Computed values

When AgErO8W2 (space group No. 12) is calculated with DFT (r2SCAN), the mean atoms-in-molecules (AIM) basin volume for Ag is 18.5 Å³, the mean atoms-in-molecules (AIM) basin volume for Er is 12.2 Å³, the mean atoms-in-molecules (AIM) basin volume for W is 9.0 Å³ and the mean atoms-in-molecules (AIM) basin volume for O is 12.6 Å³. We ran DFT (r2SCAN) on As4TiW (space group No. 8) and found that its mean atoms-in-molecules (AIM) basin volume for Ti is 9.8 Å³, its mean atoms-in-molecules (AIM) basin volume for W is 14.8 Å³ and its mean atoms-in-molecules (AIM) basin volume for As is 19.7 Å³. We ran r²SCAN+rVV10 on BiTe3Zr4 (space group No. 59) and found that its mean atoms-in-molecules (AIM) basin volume for Bi is 34.1 Å³, its mean atoms-in-molecules (AIM) basin volume for Zr is 17.9 Å³ and its mean atoms-in-molecules (AIM) basin volume for Te is 33.3 Å³. When CoTi2 (space group No. 227) is calculated with DFT (r2SCAN), the mean atoms-in-molecules (AIM) basin volume for Ti is 12.2 Å³ and the mean atoms-in-molecules (AIM) basin volume for Co is 19.4 Å³. When YMn9Si2 (space group I41/amd) is calculated with DFT (r2SCAN), the mean atoms-in-molecules (AIM) basin volume for Y is 15.9 Å³, the mean atoms-in-molecules (AIM) basin volume for Mn is 14.3 Å³ and the mean atoms-in-molecules (AIM) basin volume for Si is 17.6 Å³. When Ni3RhZr4 (space group No. 25) is calculated with DFT (r2SCAN), the mean atoms-in-molecules (AIM) basin volume for Zr is 14.5 Å³, the mean atoms-in-molecules (AIM) basin volume for Ni is 18.6 Å³ and the mean atoms-in-molecules (AIM) basin volume for Rh is 22.3 Å³. When Cu2RuSc3 (space group No. 65) is calculated with DFT (r2SCAN), the mean atoms-in-molecules (AIM) basin volume for Sc is 11.0 Å³, the mean atoms-in-molecules (AIM) basin volume for Ru is 25.2 Å³ and the mean atoms-in-molecules (AIM) basin volume for Cu is 21.2 Å³. We ran r²SCAN+rVV10 on C4H2N2NiO5S (space group P21) and found that its mean atoms-in-molecules (AIM) basin volume for Ni is 8.8 Å³, its mean atoms-in-molecules (AIM) basin volume for C is 6.6 Å³, its mean atoms-in-molecules (AIM) basin volume for O is 15.5 Å³, its mean atoms-in-molecules (AIM) basin volume for N is 12.7 Å³, its mean atoms-in-molecules (AIM) basin volume for H is 1.5 Å³ and its mean atoms-in-molecules (AIM) basin volume for S is 18.5 Å³.